First-principles data

Calculations on D022 VAl3 [I4/mmm, No. 139] (Al3Ti-type (D0_22), no grain boundaries, completely diffuse surface scattering, orientation average) with PBEsol + a Boltzmann size-effect model (remark: not checked against measurements; its bulk resistivity comes from a calculation that missed its lab check) yield a thin-film resistivity at 295 K (5 nm thick) of 104 μΩ cm, a thin-film resistivity at 295 K (10 nm thick) of 71.9 μΩ cm, a thin-film resistivity at 295 K (20 nm thick) of 53.4 μΩ cm and a thin-film resistivity at 295 K (50 nm thick) of 40.8 μΩ cm.
Calculations on Cu2LiGe [Fm-3m, No. 225] ((001) surface orientation, [110] transport direction, no grain boundaries, purely diffuse surface scattering) with r2SCAN + a Boltzmann size-effect model (remark: not checked against measurements; its bulk resistivity comes from a calculation that missed its lab check) yield a thin-film resistivity at 295 K (5 nm thick) of 17.3 μΩ cm, a thin-film resistivity at 295 K (10 nm thick) of 12.7 μΩ cm and a thin-film resistivity at 295 K (20 nm thick) of 9.92 μΩ cm.
Calculations on MAX-phase GaV2C ((11-20) surface orientation, [1-100] transport direction, no grain boundaries, purely diffuse surface scattering) with r2SCAN + a Boltzmann size-effect model (remark: not checked against measurements; its bulk resistivity comes from a calculation that missed its lab check) yield a thin-film resistivity at 295 K (5 nm thick) of 27.0 μΩ cm, a thin-film resistivity at 295 K (10 nm thick) of 22.3 μΩ cm and a thin-film resistivity at 295 K (20 nm thick) of 19.8 μΩ cm.
Calculations on tetragonal SnP (monocrystalline, zero surface specularity, mean over crystallographic orientations) with r2SCAN + a Boltzmann size-effect model (remark: not checked against measurements; its bulk resistivity comes from a calculation that missed its lab check) yield a thin-film resistivity at 295 K (5 nm thick) of 54.8 μΩ cm, a thin-film resistivity at 295 K (10 nm thick) of 38.6 μΩ cm, a thin-film resistivity at 295 K (20 nm thick) of 29.7 μΩ cm and a thin-film resistivity at 295 K (50 nm thick) of 24.2 μΩ cm.
With r2SCAN + a Boltzmann size-effect model, we obtain for Ti3B4 [Immm, No. 71] ((011) surface orientation, [100] transport direction, no grain boundaries, purely diffuse surface scattering) (remark: not checked against measurements; its bulk resistivity comes from a calculation that missed its lab check) a thin-film resistivity at 295 K (5 nm thick) of 14.1 μΩ cm, a thin-film resistivity at 295 K (10 nm thick) of 11.3 μΩ cm and a thin-film resistivity at 295 K (20 nm thick) of 9.68 μΩ cm.
Calculations on ScGe [Cmcm] ((111) top surface, current in that plane and perpendicular to [1-10], single crystal with fully diffuse surfaces) with r2SCAN + a Boltzmann size-effect model (remark: not checked against measurements; its bulk resistivity comes from a calculation that missed its lab check) yield a thin-film resistivity at 295 K (5 nm thick) of 62.6 μΩ cm, a thin-film resistivity at 295 K (10 nm thick) of 49.4 μΩ cm and a thin-film resistivity at 295 K (20 nm thick) of 42.1 μΩ cm.
With r2SCAN + a Boltzmann size-effect model, we obtain for Pt2MgCa2 [Immm, No. 71] ((001) surface orientation, [100] transport direction, no grain boundaries, purely diffuse surface scattering) (remark: not checked against measurements; its bulk resistivity comes from a calculation that missed its lab check) a thin-film resistivity at 295 K (5 nm thick) of 15.0 μΩ cm, a thin-film resistivity at 295 K (10 nm thick) of 11.8 μΩ cm and a thin-film resistivity at 295 K (20 nm thick) of 10.0 μΩ cm.
Calculations on Ni4YSi [Cmmm, No. 65] (top-surface normal (110), J ∥ [001], single crystal, p = 0, b > a setting) with r2SCAN + a Boltzmann size-effect model (remark: not checked against measurements; its bulk resistivity comes from a calculation that missed its lab check) yield a thin-film resistivity at 295 K (5 nm thick) of 25.0 μΩ cm, a thin-film resistivity at 295 K (10 nm thick) of 20.0 μΩ cm and a thin-film resistivity at 295 K (20 nm thick) of 17.3 μΩ cm.
With r2SCAN + a Boltzmann size-effect model, we obtain for L21 InNi2Sc ((110) surface orientation, [1-10] transport direction, no grain boundaries, purely diffuse surface scattering) (remark: not checked against measurements; its bulk resistivity comes from a calculation that missed its lab check) a thin-film resistivity at 295 K (5 nm thick) of 28.2 μΩ cm, a thin-film resistivity at 295 K (10 nm thick) of 21.1 μΩ cm and a thin-film resistivity at 295 K (20 nm thick) of 17.6 μΩ cm.
With r2SCAN + a Boltzmann size-effect model, we obtain for AlNbRu2 [Fm-3m, No. 225] (monocrystalline with (001) top facet, current flow in the plane of that facet and normal to [110], zero surface specularity) (remark: not checked against measurements; its bulk resistivity comes from a calculation that missed its lab check; it has a gap in HSE06, so may be no metal) a thin-film resistivity at 295 K (5 nm thick) of 154 μΩ cm, a thin-film resistivity at 295 K (10 nm thick) of 109 μΩ cm and a thin-film resistivity at 295 K (20 nm thick) of 81.9 μΩ cm.
Calculations on CuS2 [Pnnm, No. 58] ((011) surface orientation, [100] transport direction, no grain boundaries, purely diffuse surface scattering) with r2SCAN + a Boltzmann size-effect model (remark: not checked against measurements; its bulk resistivity comes from a calculation that missed its lab check) yield a thin-film resistivity at 295 K (5 nm thick) of 26.2 μΩ cm, a thin-film resistivity at 295 K (10 nm thick) of 21.5 μΩ cm and a thin-film resistivity at 295 K (20 nm thick) of 19.1 μΩ cm.
Calculations on beta-Pd3Mg ((111) surface orientation, [10-1] transport direction, no grain boundaries, purely diffuse surface scattering) with r2SCAN + a Boltzmann size-effect model (remark: not checked against measurements; its bulk resistivity comes from a calculation that missed its lab check) yield a thin-film resistivity at 295 K (5 nm thick) of 18.5 μΩ cm, a thin-film resistivity at 295 K (10 nm thick) of 13.6 μΩ cm and a thin-film resistivity at 295 K (20 nm thick) of 11.0 μΩ cm.